Computed values

r2SCAN predicts that the neutral Te_Sc defect (site 2 of 2) in Sc₃Te₄ in No. 65 (28-atom cell) has a density of states within about 0.4 eV of the Fermi energy of 0.240 states/eV per atom.